rev-vdW-DF2 predicts that CF<sub>2</sub>C(O)CC(CF<sub>2</sub>)O* → CF<sub>2</sub>C(O)CC(CF)O* + F*, Al/Cu-terminated η2-CuAl(001), axes b < c < a (remark: this method missed its lab check; the saddle has no imaginary mode on a rigid slab) has a reaction barrier measured from the adsorbed reactant of 0.26 eV.
r²SCAN ΔSCF on r²SCAN+rVV10 geometries predicts that a surface O atom (bonded to C and Si, and to Al of the adsorbate; 0.9 Å below the adsorbate-free surface's top heavy atom) beside reacted AlMe3 (split into C2H6Al (on O) and C2H6 (with CH3 from the slab, with no bond to the surface)) on α-cristobalite SiO2(101) with 4.9 OCH3 per nm² (coverage 0.61 per nm²) (remark: its lab check passed, but had no case like this; other products may be lower) has an E<sub>B</sub>(O 1s) (adsorbate-free surface E<sub>vac</sub> = 0, calibrated to one experimental line) of 538.26 eV, a XPS chemical shift of O 1s from the substrate component of 1.41 eV, an O 1s initial-state shift vs. the substrate line of 1.43 eV and a core-hole screening contribution to the O 1s BE shift relative to the substrate signal of -0.02 eV.
PBEsol ΔSCF on r²SCAN+rVV10 geometries gives an N atom (in C4H10N; bonded to 2 C, and to Ge of the surface) of the adsorbed product of the step SiH2(NEt2)2 → SiH2(NEt2)* + NEt2* on bare Ge(100), with buckled dimers (p(2×2)) (coverage 0.78 per nm²) (remark: its lab check passed, but had no case like this; the product may have lower forms) an E<sub>B</sub>(N 1s) (adsorbate-free surface E<sub>vac</sub> = 0, calibrated to one experimental line) of 402.58 eV.
r²SCAN+rVV10 gives one N2 molecule in amorphous-phase Ga<sub>2</sub>O<sub>3</sub> (at one cell's bottleneck, in a ring of 5 Ga and 5 O atoms, centred 1.68 Å from the nearest atom of the undisturbed glass, closest contact N to O 2.17 Å, at the transition state) (remark: a learned potential made the glass; for the intact gas, which may also react with the glass; a lower path may be missing) a net Bader charge on the molecule of -0.21 e, a bond length of the molecule of 1.122 Å, a maximum atomic displacement of the glass of 0.67 Å and a distortion energy of the glass matrix of 1.66 eV.
PBEsol ΔSCF on r²SCAN geometries predicts that a nickel dopant on an yttrium site in cubic Y<sub>2</sub>O<sub>3</sub> (No. 206) (charge +1, on the Y site with 6 O at 2.28 Å, atom: Y with 6 O at 2.22 to 2.33 Å, 4.0 Å from the defect) (remark: such values missed their lab check, which had only other elements) has an Y 3d core-level shift relative to the same site in the perfect crystal of 0.28 eV and an Y 3d core-level binding energy shift relative to the average over Y sites in the perfect crystal of 0.25 eV.
r²SCAN on PBEsol geometries predicts that randomly distributed substitutional Ta on Ti sites in orthorhombic TiSi<sub>2</sub> (No. 70) (Ti-site fraction 19%, overall site fraction 6.2/100) has an approximate relative contribution of titanium to the PDOS at E<sub>F</sub> of 70 %, an approximate relative contribution of silicon to the PDOS at E<sub>F</sub> of 18 % and an approximate relative contribution of tantalum to the PDOS at E<sub>F</sub> of 12 %.
HISS predicts that interstitial H near the interface of ZrO<sub>2</sub>/SiO<sub>2</sub> on Si(001) (0.7 Å into the amorphous SiO2 from interface 2, the first interface of SiO2 with ZrO2, bonded to 1 O at charge +1, bonded to 1 Zr at charge -1, Fermi level at the VBM of Si, against H2 molecules) (remark: one site in one model; the H stays a proton, with its electrons on the stack's own atoms; not checked against measurements) has a formation energy (q = 0) of 2.14 eV.
HSE06 ΔSCF on r²SCAN+rVV10 geometries predicts that a surface O atom (bonded to H and Hf, and to In of the adsorbate; 2.1 Å below the adsorbate-free surface's top heavy atom; one of 2 alike) beside intact adsorbed InCl3 on amorphous HfO<sub>2</sub> surface with OH at an areal density of 6.7 nm⁻² (adsorbed at an areal density of 0.84/nm²) (remark: its lab check passed, but had no case like this; one small patch, and a learned potential made the glass) has an E<sub>B</sub>(O 1s) (adsorbate-free surface E<sub>vac</sub> = 0, calibrated to one experimental line) of 536.20 eV and a XPS chemical shift of O 1s from the substrate component of 1.85 eV.